Relaxed structures from a DFT study of these cases:
- MoO2Cl2 adsorbed on Ge(100)-(2×1), with one H on each dimer atom
- the reaction Ge-H* + MoO2Cl2 → Ge-(MoO2Cl2·H)* on Ge(100)-(2×1), with one H on each dimer atom
- the reaction Ge-H* + MoO2Cl2 → Ge-Cl* + MoHO2Cl on Ge(100)-(2×1), with one H on each dimer atom
- the reaction Ge-H* + MoO2Cl2 → Ge-MoO2Cl* + HCl on Ge(100)-(2×1), with one H on each dimer atom
- the reaction MoO2Cl2 → MoO2Cl2* (in which the surface's Ge-Ge bond parts) on Ge(100)-(2×1), with one H on each dimer atom
- the reaction MoO2Cl2 → MoO2Cl* + Cl* on Ge(100)-(2×1), with one H on each dimer atom

They can include metastable forms and reference structures, such as a clean host or a free molecule. Learned potentials proposed many of the starting structures, and made any amorphous part.

A slab (Cl2Ge56H24MoO2), relaxed in r2SCAN+rVV10 with the first 32 atoms held:
85
Lattice="11.3135 0 0 0 11.3135 0 0 0 30" pbc="T T F"
H 3.677 0.848 6.007
H 9.331 0.846 6
H 4.808 1.98 6.007
H 10.467 1.982 6
H 0.846 3.674 6
H 6.505 3.677 6.007
H 1.982 4.811 6
H 7.637 4.808 6.007
H 3.674 6.503 6
H 9.334 6.505 6.007
H 4.811 7.639 6
H 10.465 7.637 6.007
H 0.848 9.334 6.007
H 6.503 9.331 6
H 1.98 10.465 6.007
H 7.639 10.467 6
Ge 2.828 0 6.937
Ge 8.485 0 6.937
Ge 0 2.828 6.937
Ge 5.657 2.828 6.937
Ge 2.828 5.657 6.937
Ge 8.485 5.657 6.937
Ge 0 8.485 6.937
Ge 5.657 8.485 6.937
Ge 1.414 1.414 8.352
Ge 7.071 1.414 8.352
Ge 4.243 4.243 8.352
Ge 9.899 4.243 8.352
Ge 1.414 7.071 8.352
Ge 7.071 7.071 8.352
Ge 4.243 9.899 8.352
Ge 9.899 9.899 8.352
Ge 11.292 0.023 9.757
Ge 8.508 2.807 9.757
Ge 2.805 2.852 9.758
Ge 0.023 5.633 9.758
Ge 5.634 5.679 9.758
Ge 2.85 8.462 9.757
Ge 8.464 8.506 9.758
Ge 5.678 11.292 9.758
Ge 4.241 1.416 11.083
Ge 7.071 4.243 11.082
Ge 9.901 7.069 11.083
Ge 1.414 9.899 11.082
Ge 9.904 1.419 11.253
Ge 1.414 4.243 11.258
Ge 4.237 7.066 11.253
Ge 7.071 9.899 11.251
Ge 2.826 0.001 12.444
Ge 5.655 2.83 12.443
Ge 8.486 5.655 12.443
Ge 0.002 8.484 12.443
Ge 8.489 0.004 12.703
Ge 0.003 2.831 12.723
Ge 2.825 5.654 12.723
Ge 5.653 8.481 12.703
Ge 1.495 1.328 14.012
Ge 6.995 1.497 13.99
Ge 4.329 4.161 14.012
Ge 9.813 4.324 14.012
Ge 7.147 6.988 13.99
Ge 1.333 7.157 14.012
Ge 9.982 9.824 13.99
Ge 4.16 9.975 13.99
Ge 5.149 0.508 15.247
Ge 3.388 2.269 15.244
Ge 10.754 6.216 15.245
Ge 8.994 7.977 15.246
Ge 7.947 3.357 15.261
Ge 6.196 5.128 15.262
Ge 2.3 9.024 15.262
Ge 0.528 10.774 15.262
H 5.518 0.138 16.692
H 3.044 2.612 16.71
H 8.299 2.975 16.706
H 5.845 5.51 16.707
H 11.097 5.873 16.71
H 8.623 8.347 16.691
H 2.682 8.672 16.707
H 0.146 11.126 16.707
Cl 0.041 2.869 17.146
Cl 2.789 5.615 17.146
Mo 1.418 4.239 18.31
O 2.364 3.292 19.317
O 0.472 5.185 19.318

A slab (Cl2Ge56H24MoO2), relaxed in r2SCAN+rVV10 with the first 32 atoms held:
85
Lattice="11.3135 0 0 0 11.3135 0 0 0 30" pbc="T T F"
H 3.677 0.848 6.007
H 9.331 0.846 6
H 4.808 1.98 6.007
H 10.467 1.982 6
H 0.846 3.674 6
H 6.505 3.677 6.007
H 1.982 4.811 6
H 7.637 4.808 6.007
H 3.674 6.503 6
H 9.334 6.505 6.007
H 4.811 7.639 6
H 10.465 7.637 6.007
H 0.848 9.334 6.007
H 6.503 9.331 6
H 1.98 10.465 6.007
H 7.639 10.467 6
Ge 2.828 0 6.937
Ge 8.485 0 6.937
Ge 0 2.828 6.937
Ge 5.657 2.828 6.937
Ge 2.828 5.657 6.937
Ge 8.485 5.657 6.937
Ge 0 8.485 6.937
Ge 5.657 8.485 6.937
Ge 1.414 1.414 8.352
Ge 7.071 1.414 8.352
Ge 4.243 4.243 8.352
Ge 9.899 4.243 8.352
Ge 1.414 7.071 8.352
Ge 7.071 7.071 8.352
Ge 4.243 9.899 8.352
Ge 9.899 9.899 8.352
Ge 11.289 0.022 9.755
Ge 8.507 2.805 9.757
Ge 2.807 2.851 9.758
Ge 0.022 5.635 9.759
Ge 5.636 5.68 9.756
Ge 2.852 8.464 9.757
Ge 8.463 8.507 9.76
Ge 5.679 11.292 9.761
Ge 4.242 1.416 11.086
Ge 7.072 4.242 11.081
Ge 9.9 7.071 11.087
Ge 1.412 9.9 11.079
Ge 9.894 1.408 11.252
Ge 1.414 4.242 11.254
Ge 4.251 7.077 11.251
Ge 7.07 9.898 11.258
Ge 5.66 2.831 12.447
Ge 8.483 5.656 12.444
Ge 0.002 8.488 12.446
Ge 2.824 11.312 12.441
Ge 11.307 2.822 12.704
Ge 2.837 5.663 12.703
Ge 5.663 8.486 12.723
Ge 8.485 11.308 12.722
Ge 1.485 1.328 13.993
Ge 6.995 1.504 14.01
Ge 4.331 4.175 13.998
Ge 9.814 4.314 13.992
Ge 7.157 6.985 14.011
Ge 1.346 7.155 13.992
Ge 9.986 9.814 14.015
Ge 4.154 9.98 14.001
Ge 5.091 0.562 15.223
Ge 3.334 2.325 15.243
Ge 10.812 6.162 15.239
Ge 9.05 7.917 15.245
Ge 7.955 3.366 15.272
Ge 6.19 5.132 15.276
Ge 2.302 9.014 15.268
Ge 0.536 10.781 15.271
O 5.887 8.774 16.445
H 5.427 0.225 16.694
H 2.97 2.684 16.694
H 8.342 2.986 16.711
H 5.813 5.513 16.717
H 11.183 5.79 16.685
H 8.717 8.24 16.712
H 2.681 8.627 16.706
H 0.162 11.167 16.714
Cl 7.993 10.901 17.86
Mo 6.336 9.363 17.96
O 6.906 8.047 18.825
Cl 4.512 10.088 19.064

A slab (Cl2Ge56H24MoO2), relaxed in r2SCAN+rVV10 with the first 32 atoms held:
85
Lattice="11.3135 0 0 0 11.3135 0 0 0 30" pbc="T T F"
H 3.677 0.848 6.007
H 9.331 0.846 6
H 4.808 1.98 6.007
H 10.467 1.982 6
H 0.846 3.674 6
H 6.505 3.677 6.007
H 1.982 4.811 6
H 7.637 4.808 6.007
H 3.674 6.503 6
H 9.334 6.505 6.007
H 4.811 7.639 6
H 10.465 7.637 6.007
H 0.848 9.334 6.007
H 6.503 9.331 6
H 1.98 10.465 6.007
H 7.639 10.467 6
Ge 2.828 0 6.937
Ge 8.485 0 6.937
Ge 0 2.828 6.937
Ge 5.657 2.828 6.937
Ge 2.828 5.657 6.937
Ge 8.485 5.657 6.937
Ge 0 8.485 6.937
Ge 5.657 8.485 6.937
Ge 1.414 1.414 8.352
Ge 7.071 1.414 8.352
Ge 4.243 4.243 8.352
Ge 9.899 4.243 8.352
Ge 1.414 7.071 8.352
Ge 7.071 7.071 8.352
Ge 4.243 9.899 8.352
Ge 9.899 9.899 8.352
Ge 5.671 0 9.76
Ge 11.294 0.018 9.757
Ge 2.825 2.844 9.756
Ge 8.511 2.8 9.758
Ge 0.002 5.644 9.754
Ge 5.629 5.684 9.762
Ge 2.853 8.459 9.759
Ge 8.468 8.494 9.758
Ge 4.265 1.442 11.129
Ge 7.07 4.239 11.076
Ge 9.877 7.053 11.121
Ge 1.416 9.895 11.082
Ge 1.417 4.248 11.201
Ge 7.066 9.9 11.213
Ge 9.903 1.407 11.254
Ge 4.24 7.073 11.267
Ge 11.312 8.48 12.449
Ge 2.836 11.309 12.442
Ge 5.687 2.881 12.513
Ge 8.447 5.619 12.491
Ge 0.049 2.823 12.667
Ge 2.793 5.641 12.689
Ge 5.677 8.507 12.693
Ge 8.483 11.278 12.686
Ge 1.508 1.326 13.993
Ge 6.979 1.432 13.997
Ge 4.277 4.191 14.028
Ge 9.905 4.331 13.966
Ge 7.135 7.005 14.01
Ge 1.332 7.152 14.004
Ge 9.979 9.806 14.005
Ge 4.164 9.979 13.997
Ge 5.108 0.52 15.289
Ge 3.348 2.295 15.283
Ge 8.52 2.82 15.282
Ge 10.79 6.198 15.284
Ge 9.008 7.949 15.274
Ge 2.3 9.016 15.261
Ge 0.53 10.783 15.255
Ge 5.513 5.804 15.391
H 4.464 6.899 15.678
H 9.352 1.996 16.284
O 7.619 3.893 16.479
H 5.503 0.124 16.717
H 2.95 2.639 16.722
H 11.165 5.791 16.716
H 8.634 8.326 16.715
H 2.67 8.645 16.704
H 0.149 11.173 16.692
Mo 6.377 4.617 17.583
Cl 4.133 5.14 18.037
O 7.164 5.824 18.421
Cl 5.992 2.636 18.702

A slab (Cl2Ge56H24MoO2), relaxed in r2SCAN+rVV10 with the first 32 atoms held:
85
Lattice="11.3135 0 0 0 11.3135 0 0 0 30" pbc="T T F"
H 3.677 0.848 6.007
H 9.331 0.846 6
H 4.808 1.98 6.007
H 10.467 1.982 6
H 0.846 3.674 6
H 6.505 3.677 6.007
H 1.982 4.811 6
H 7.637 4.808 6.007
H 3.674 6.503 6
H 9.334 6.505 6.007
H 4.811 7.639 6
H 10.465 7.637 6.007
H 0.848 9.334 6.007
H 6.503 9.331 6
H 1.98 10.465 6.007
H 7.639 10.467 6
Ge 2.828 0 6.937
Ge 8.485 0 6.937
Ge 0 2.828 6.937
Ge 5.657 2.828 6.937
Ge 2.828 5.657 6.937
Ge 8.485 5.657 6.937
Ge 0 8.485 6.937
Ge 5.657 8.485 6.937
Ge 1.414 1.414 8.352
Ge 7.071 1.414 8.352
Ge 4.243 4.243 8.352
Ge 9.899 4.243 8.352
Ge 1.414 7.071 8.352
Ge 7.071 7.071 8.352
Ge 4.243 9.899 8.352
Ge 9.899 9.899 8.352
Ge 11.292 0.021 9.76
Ge 8.509 2.805 9.759
Ge 2.806 2.852 9.757
Ge 0.022 5.636 9.755
Ge 5.635 5.679 9.76
Ge 2.849 8.465 9.76
Ge 8.461 8.507 9.757
Ge 5.679 11.29 9.754
Ge 4.239 1.409 11.077
Ge 7.072 4.242 11.085
Ge 9.903 7.074 11.08
Ge 1.414 9.899 11.09
Ge 1.416 4.249 11.25
Ge 9.9 1.413 11.256
Ge 4.241 7.071 11.256
Ge 7.065 9.897 11.25
Ge 2.833 -0.001 12.449
Ge 5.655 2.82 12.437
Ge 8.491 5.659 12.442
Ge 0.002 8.48 12.451
Ge 0.009 2.833 12.707
Ge 2.821 5.666 12.718
Ge 5.647 8.493 12.717
Ge 8.482 11.305 12.707
Ge 1.5 1.34 13.998
Ge 6.981 1.478 13.994
Ge 4.298 4.142 13.988
Ge 9.835 4.333 13.996
Ge 7.169 7.017 13.994
Ge 1.333 7.157 14.022
Ge 9.975 9.813 13.998
Ge 4.156 9.984 14.019
Ge 6.225 5.086 15.139
Ge 7.988 3.326 15.239
Ge 0.514 10.801 15.246
Ge 5.126 0.527 15.277
Ge 3.36 2.291 15.277
Ge 10.788 6.188 15.279
Ge 9.024 7.956 15.28
Ge 2.274 9.042 15.26
H 5.876 5.416 16.643
H 5.513 0.153 16.716
H 2.982 2.685 16.713
H 8.317 2.995 16.703
H 11.162 5.801 16.718
O 3.408 5.886 16.713
H 8.631 8.335 16.715
H 2.606 8.717 16.721
H 0.136 11.179 16.688
O 5.353 7.814 16.98
Mo 4.519 6.583 17.779
Cl 5.683 5.201 19.19
Cl 3.277 7.611 19.369

A slab (Cl2Ge56H24MoO2), relaxed in r2SCAN+rVV10 with the first 32 atoms held:
85
Lattice="11.3135 0 0 0 11.3135 0 0 0 30" pbc="T T F"
H 3.677 0.848 6.007
H 9.331 0.846 6
H 4.808 1.98 6.007
H 10.467 1.982 6
H 0.846 3.674 6
H 6.505 3.677 6.007
H 1.982 4.811 6
H 7.637 4.808 6.007
H 3.674 6.503 6
H 9.334 6.505 6.007
H 4.811 7.639 6
H 10.465 7.637 6.007
H 0.848 9.334 6.007
H 6.503 9.331 6
H 1.98 10.465 6.007
H 7.639 10.467 6
Ge 2.828 0 6.937
Ge 8.485 0 6.937
Ge 0 2.828 6.937
Ge 5.657 2.828 6.937
Ge 2.828 5.657 6.937
Ge 8.485 5.657 6.937
Ge 0 8.485 6.937
Ge 5.657 8.485 6.937
Ge 1.414 1.414 8.352
Ge 7.071 1.414 8.352
Ge 4.243 4.243 8.352
Ge 9.899 4.243 8.352
Ge 1.414 7.071 8.352
Ge 7.071 7.071 8.352
Ge 4.243 9.899 8.352
Ge 9.899 9.899 8.352
Ge 11.292 0.024 9.755
Ge 2.807 2.85 9.759
Ge 8.509 2.807 9.757
Ge 0.022 5.634 9.76
Ge 5.635 5.678 9.756
Ge 2.85 8.462 9.757
Ge 8.463 8.507 9.758
Ge 5.678 11.291 9.759
Ge 4.243 1.414 11.087
Ge 7.071 4.242 11.081
Ge 9.898 7.071 11.086
Ge 1.415 9.903 11.079
Ge 9.905 1.419 11.252
Ge 1.416 4.243 11.257
Ge 4.237 7.063 11.251
Ge 7.071 9.899 11.254
Ge 2.826 0 12.447
Ge 5.657 2.832 12.445
Ge 8.482 5.654 12.447
Ge 0.002 8.491 12.439
Ge 8.491 0.007 12.704
Ge 0.006 2.828 12.722
Ge 2.828 5.651 12.723
Ge 5.65 8.477 12.704
Ge 1.5 1.329 14.017
Ge 6.999 1.499 13.992
Ge 4.328 4.157 14.013
Ge 9.81 4.317 14.008
Ge 7.138 6.983 13.998
Ge 1.336 7.162 13.999
Ge 9.986 9.829 13.993
Ge 4.158 9.969 13.994
Ge 5.151 0.505 15.241
Ge 3.396 2.266 15.249
Ge 10.751 6.225 15.214
Ge 8.989 7.981 15.242
Ge 7.948 3.358 15.272
Ge 6.182 5.125 15.276
Ge 2.299 9.014 15.269
Ge 0.532 10.779 15.272
O 2.512 5.43 16.474
H 5.524 0.133 16.686
H 3.072 2.597 16.715
H 8.328 2.971 16.711
H 5.802 5.503 16.717
H 11.087 5.89 16.686
H 8.635 8.341 16.694
H 2.683 8.633 16.709
H 0.147 11.152 16.714
Cl 0.334 3.296 17.761
Mo 1.846 4.971 17.954
O 3.116 4.379 18.871
Cl 1.102 6.787 19.062

A slab (Cl2Ge56H24MoO2), relaxed in r2SCAN+rVV10 with the first 32 atoms held:
85
Lattice="11.3135 0 0 0 11.3135 0 0 0 30" pbc="T T F"
H 3.677 0.848 6.007
H 9.331 0.846 6
H 4.808 1.98 6.007
H 10.467 1.982 6
H 0.846 3.674 6
H 6.505 3.677 6.007
H 1.982 4.811 6
H 7.637 4.808 6.007
H 3.674 6.503 6
H 9.334 6.505 6.007
H 4.811 7.639 6
H 10.465 7.637 6.007
H 0.848 9.334 6.007
H 6.503 9.331 6
H 1.98 10.465 6.007
H 7.639 10.467 6
Ge 2.828 0 6.937
Ge 8.485 0 6.937
Ge 0 2.828 6.937
Ge 5.657 2.828 6.937
Ge 2.828 5.657 6.937
Ge 8.485 5.657 6.937
Ge 0 8.485 6.937
Ge 5.657 8.485 6.937
Ge 1.414 1.414 8.352
Ge 7.071 1.414 8.352
Ge 4.243 4.243 8.352
Ge 9.899 4.243 8.352
Ge 1.414 7.071 8.352
Ge 7.071 7.071 8.352
Ge 4.243 9.899 8.352
Ge 9.899 9.899 8.352
Ge 11.289 0.022 9.758
Ge 8.504 2.807 9.759
Ge 2.809 2.85 9.759
Ge 0.025 5.634 9.756
Ge 5.635 5.677 9.759
Ge 2.851 8.46 9.757
Ge 8.462 8.51 9.758
Ge 5.679 11.295 9.758
Ge 4.246 1.418 11.089
Ge 7.067 4.239 11.089
Ge 9.903 7.073 11.076
Ge 1.413 9.896 11.077
Ge 9.895 1.414 11.254
Ge 1.417 4.242 11.254
Ge 4.242 7.067 11.254
Ge 7.071 9.905 11.253
Ge 8.493 5.656 12.434
Ge 0 8.485 12.443
Ge 2.828 11.307 12.435
Ge 5.655 2.83 12.466
Ge 8.48 0.006 12.722
Ge 11.312 2.829 12.707
Ge 2.829 5.655 12.721
Ge 5.655 8.489 12.704
Ge 1.493 1.326 13.983
Ge 6.986 1.499 14.03
Ge 4.319 4.161 14.03
Ge 9.818 4.326 13.996
Ge 7.163 6.999 13.977
Ge 1.33 7.154 14.003
Ge 9.983 9.818 14
Ge 4.16 9.981 13.995
Ge 6.209 5.144 15.243
Ge 5.115 0.521 15.273
Ge 3.343 2.279 15.263
Ge 7.964 3.37 15.274
Ge 10.781 6.188 15.258
Ge 9.016 7.954 15.255
Ge 2.298 9.016 15.257
Ge 0.534 10.783 15.255
H 5.471 0.112 16.711
H 2.901 2.622 16.696
H 8.366 3.025 16.716
H 5.865 5.587 16.679
H 11.156 5.807 16.702
H 8.627 8.327 16.695
H 2.677 8.639 16.7
H 0.16 11.169 16.697
O 5.606 2.853 17.55
Cl 3.498 5.129 18.56
Mo 5.269 3.782 18.914
O 6.643 4.676 19.262
Cl 4.844 2.407 20.64

A slab (ClGe56H23MoO2), relaxed in r2SCAN+rVV10 with the first 32 atoms held:
83
Lattice="11.3135 0 0 0 11.3135 0 0 0 30" pbc="T T F"
H 3.677 0.849 6.007
H 9.331 0.846 6
H 4.808 1.98 6.007
H 10.467 1.982 6
H 0.846 3.674 6
H 6.505 3.677 6.007
H 1.982 4.811 6
H 7.637 4.808 6.007
H 3.674 6.503 6
H 9.334 6.505 6.007
H 4.811 7.639 6
H 10.465 7.637 6.007
H 0.849 9.334 6.007
H 6.503 9.331 6
H 1.98 10.465 6.007
H 7.639 10.467 6
Ge 2.828 0 6.937
Ge 8.485 0 6.937
Ge 0 2.828 6.937
Ge 5.657 2.828 6.937
Ge 2.828 5.657 6.937
Ge 8.485 5.657 6.937
Ge 0 8.485 6.937
Ge 5.657 8.485 6.937
Ge 1.414 1.414 8.352
Ge 7.071 1.414 8.352
Ge 4.243 4.243 8.352
Ge 9.899 4.243 8.352
Ge 1.414 7.071 8.352
Ge 7.071 7.071 8.352
Ge 4.243 9.899 8.352
Ge 9.899 9.899 8.352
Ge 11.291 0.023 9.759
Ge 8.507 2.808 9.758
Ge 2.807 2.85 9.76
Ge 0.023 5.631 9.755
Ge 5.634 5.68 9.761
Ge 2.855 8.462 9.754
Ge 8.461 8.508 9.758
Ge 5.676 11.292 9.757
Ge 4.242 1.414 11.086
Ge 7.068 4.241 11.086
Ge 9.901 7.069 11.076
Ge 1.427 9.904 11.075
Ge 9.897 1.417 11.256
Ge 1.413 4.243 11.255
Ge 4.24 7.071 11.258
Ge 7.065 9.901 11.253
Ge 5.66 2.822 12.449
Ge 8.494 5.655 12.445
Ge 0.017 8.478 12.421
Ge 2.828 0.002 12.451
Ge 8.473 0.004 12.711
Ge -0.001 2.83 12.717
Ge 2.826 5.656 12.717
Ge 5.646 8.497 12.721
Ge 1.487 1.328 14.006
Ge 6.984 1.492 14.018
Ge 4.324 4.156 13.997
Ge 9.809 4.321 14.013
Ge 7.139 6.982 13.993
Ge 1.332 7.162 14.005
Ge 9.992 9.813 13.95
Ge 4.151 9.989 14.022
Ge 5.117 0.54 15.279
Ge 3.35 2.3 15.262
Ge 7.952 3.352 15.275
Ge 6.186 5.116 15.265
Ge 10.788 6.182 15.27
Ge 9.035 7.967 15.253
Ge 2.284 9.024 15.275
Ge 0.508 10.778 15.26
H 5.481 0.187 16.727
H 2.971 2.688 16.7
H 8.33 2.977 16.715
H 5.797 5.489 16.703
H 11.147 5.834 16.723
H 2.649 8.638 16.716
H 0.1 11.15 16.693
O 8.295 10.638 17.16
Mo 8.029 8.985 17.389
Cl 5.831 8.459 17.57
O 8.964 8.44 18.678

A slab (Cl2Ge56H24MoO2), relaxed in r2SCAN+rVV10 with the first 32 atoms held:
85
Lattice="11.3135 0 0 0 11.3135 0 0 0 30" pbc="T T F"
H 3.677 0.848 6.007
H 9.331 0.846 6
H 4.808 1.98 6.007
H 10.467 1.982 6
H 0.846 3.674 6
H 6.505 3.677 6.007
H 1.982 4.811 6
H 7.637 4.808 6.007
H 3.674 6.503 6
H 9.334 6.505 6.007
H 4.811 7.639 6
H 10.465 7.637 6.007
H 0.848 9.334 6.007
H 6.503 9.331 6
H 1.98 10.465 6.007
H 7.639 10.467 6
Ge 2.828 0 6.937
Ge 8.485 0 6.937
Ge 0 2.828 6.937
Ge 5.657 2.828 6.937
Ge 2.828 5.657 6.937
Ge 8.485 5.657 6.937
Ge 0 8.485 6.937
Ge 5.657 8.485 6.937
Ge 1.414 1.414 8.352
Ge 7.071 1.414 8.352
Ge 4.243 4.243 8.352
Ge 9.899 4.243 8.352
Ge 1.414 7.071 8.352
Ge 7.071 7.071 8.352
Ge 4.243 9.899 8.352
Ge 9.899 9.899 8.352
Ge 11.288 0.026 9.761
Ge 2.83 2.841 9.757
Ge 8.515 2.8 9.763
Ge 0.005 5.641 9.755
Ge 5.629 5.685 9.76
Ge 2.847 8.467 9.757
Ge 8.474 8.48 9.756
Ge 5.671 11.311 9.753
Ge 4.273 1.437 11.13
Ge 7.07 4.243 11.076
Ge 9.878 7.038 11.133
Ge 1.412 9.903 11.084
Ge 1.414 4.24 11.199
Ge 7.075 9.9 11.189
Ge 9.901 1.413 11.273
Ge 4.235 7.077 11.256
Ge 2.83 0.009 12.447
Ge 11.307 8.484 12.446
Ge 5.706 2.871 12.512
Ge 8.44 5.607 12.517
Ge 0.037 2.853 12.689
Ge 2.785 5.651 12.674
Ge 5.659 8.538 12.664
Ge 8.46 11.273 12.677
Ge 1.501 1.338 14.001
Ge 7.006 1.443 14.011
Ge 4.252 4.16 13.991
Ge 9.863 4.31 14.03
Ge 7.149 7.077 13.977
Ge 1.324 7.156 13.998
Ge 9.977 9.818 13.996
Ge 4.162 9.995 14
H 9.864 1.459 15.136
Ge 5.129 0.528 15.289
Ge 3.356 2.288 15.292
Ge 8.759 2.535 15.32
Ge 5.524 5.803 15.26
Ge 10.783 6.199 15.286
Ge 9.019 7.968 15.286
Ge 2.297 9.02 15.253
Ge 0.527 10.787 15.257
H 4.546 6.767 15.958
H 5.503 0.138 16.724
H 2.973 2.685 16.725
H 11.175 5.832 16.724
H 8.621 8.348 16.719
H 2.683 8.632 16.69
H 0.147 11.161 16.696
Cl 6.526 4.903 17.013
Mo 8.532 2.647 17.914
O 9.637 1.426 18.245
O 7.006 2.055 18.306
Cl 9.232 4.518 18.983

A slab (Cl2Ge56H24MoO2), relaxed in r2SCAN+rVV10 with the first 32 atoms held:
85
Lattice="11.3135 0 0 0 11.3135 0 0 0 30" pbc="T T F"
H 3.677 0.848 6.007
H 9.331 0.846 6
H 4.808 1.98 6.007
H 10.467 1.982 6
H 0.846 3.674 6
H 6.505 3.677 6.007
H 1.982 4.811 6
H 7.637 4.808 6.007
H 3.674 6.503 6
H 9.334 6.505 6.007
H 4.811 7.639 6
H 10.465 7.637 6.007
H 0.848 9.334 6.007
H 6.503 9.331 6
H 1.98 10.465 6.007
H 7.639 10.467 6
Ge 2.828 0 6.937
Ge 8.485 0 6.937
Ge 0 2.828 6.937
Ge 5.657 2.828 6.937
Ge 2.828 5.657 6.937
Ge 8.485 5.657 6.937
Ge 0 8.485 6.937
Ge 5.657 8.485 6.937
Ge 1.414 1.414 8.352
Ge 7.071 1.414 8.352
Ge 4.243 4.243 8.352
Ge 9.899 4.243 8.352
Ge 1.414 7.071 8.352
Ge 7.071 7.071 8.352
Ge 4.243 9.899 8.352
Ge 9.899 9.899 8.352
Ge 11.295 0.019 9.757
Ge 2.819 2.846 9.758
Ge 8.513 2.803 9.758
Ge 0 5.643 9.76
Ge 5.63 5.685 9.762
Ge 2.855 8.46 9.759
Ge 8.47 8.489 9.756
Ge 5.67 11.311 9.754
Ge 4.26 1.437 11.12
Ge 7.075 4.244 11.077
Ge 9.871 7.048 11.129
Ge 1.419 9.898 11.081
Ge 1.413 4.248 11.214
Ge 7.065 9.897 11.202
Ge 9.906 1.411 11.253
Ge 4.241 7.073 11.267
Ge 2.833 0.001 12.449
Ge 0.005 8.477 12.441
Ge 5.694 2.866 12.49
Ge 8.433 5.626 12.514
Ge 0.035 2.83 12.687
Ge 2.807 5.636 12.693
Ge 5.672 8.52 12.689
Ge 8.491 11.265 12.666
Ge 1.508 1.334 14.005
Ge 6.983 1.408 13.964
Ge 4.309 4.178 14.01
Ge 9.88 4.334 14
Ge 7.123 7.037 14.027
Ge 1.335 7.149 13.996
Ge 9.988 9.806 13.992
Ge 4.161 9.981 14.004
Ge 5.116 0.523 15.282
Ge 3.365 2.305 15.274
Ge 8.491 2.791 15.284
Ge 10.794 6.207 15.29
Ge 9.019 7.967 15.282
Ge 2.297 9.013 15.26
Ge 0.53 10.783 15.254
Ge 5.512 5.799 15.392
H 4.416 6.846 15.68
H 9.315 1.957 16.284
O 7.415 3.686 16.483
H 5.525 0.149 16.714
H 2.988 2.678 16.715
H 11.191 5.814 16.717
H 8.677 8.367 16.721
H 2.669 8.641 16.703
H 0.139 11.163 16.691
Mo 6.699 4.939 17.581
Cl 6.189 7.189 18.023
O 5.488 4.166 18.426
Cl 8.685 5.321 18.693
